Calculated properties

Task: estimate the DFT (r2SCAN) result for ordered Mg₂.₅Zn₀.₅Ga (space group P6₃/mmc).
Answer: mean Bader charge on magnesium atoms 1.43 e, mean Bader charge on zinc atoms -2.18 e and mean Bader charge on gallium atoms -2.50 e

Task: estimate the DFT (r2SCAN) result for Y2Rh3Pt (space group R-3m).
Answer: mean Bader charge on yttrium atoms 1.68 e, mean Bader charge on rhodium atoms -0.75 e and mean Bader charge on platinum atoms -1.12 e

Task: estimate the r²SCAN+rVV10 result for C8H6F3IO6S (space group P-1).
Answer: mean Bader charge on carbon atoms 0.40 e, mean Bader charge on hydrogen atoms 0.29 e, mean Bader charge on oxygen atoms -1.29 e, mean Bader charge on sulfur atoms 3.49 e, mean Bader charge on iodine atoms 1.29 e and mean Bader charge on fluorine atoms -0.67 e

Q: What does DFT (r2SCAN) give for Ir₉La₂B₆ (space group P6/mmm)?
A: The mean Bader charge on lanthanum atoms is 1.70 e, the mean Bader charge on iridium atoms is -0.43 e and the mean Bader charge on boron atoms is 0.08 e.